α-cristobalite SiO2(101) with a single-silanol density of 4.9 nm⁻², reaction Mg-O-H* + ZnEt2 → Mg-O-ZnEt* + C2H6 (next cycle's ligand exchange; following O-H* + MgCp2 → O-Mg(C5H5)* + CpH and then O-Mg(C5H5)* + H2O → O-Mg(OH)* + CpH; the grafted Mg is bonded to two O and one OH of the surface), simulation box cross-sectional area: 1.63 nm2 | RPBE//r2SCAN+rVV10 (remark: r2SCAN+rVV10 missed its lab check on barriers; other bonds change too; the starting surface has a lower form) | E(TS) − E(adsorbed reactants): 0.27 eV | saddle-point energy relative to the reactant asymptote: 0.30 eV | activation barrier for the reverse reaction, starting from the adsorbed products: 1.50 eV | overall barrier Eb (biggest climb from any state to a downstream state, up to and including desorption): 0.30 eV
Si(110) surface with each topmost Si atom bonded to one H atom, etch step H2O2(g) → H2O (near the surface, with no covalent bond to it) + O (on the site's own Si and its neighbour H), with the surface's Si-H (the named bond) parted (the first reaction of H2O2 near the Si-H end group's bond of (*Si)(*SiH)2SiH), simulation box with 1.25 nm² in-plane area | rev-vdW-DF2//r2SCAN+rVV10 (remark: r2SCAN+rVV10 missed its lab check on barriers; another bond may react more easily) | E(TS) − E(adsorbed reactants): 0.64 eV | saddle-point energy relative to the separated-reactant asymptote: 0.43 eV | activation energy of the reverse reaction: 4.67 eV | effective activation energy Ea,eff (greatest rise from any state to any later state): 0.64 eV